Simulation summary

Si0.5Ge0.5(100)-(2×1), with one H on each dimer atom, reaction Ge-H* + MoO2Cl2 → Ge-(MoO2Cl2·H)*, 1.22 nm² cell
functional: r2SCAN+rVV10
remark: one random arrangement of the alloy
d_TS(H–Mo) of the bond formed in the reaction: 1.76 Å
d_TS(O–Ge) of the bond formed in the reaction: 2.05 Å
Ge–H separation at the saddle point for the bond that breaks: 1.98 Å
lower bound for the imaginary normal-mode frequency of the first-order saddle point: 123 cm-1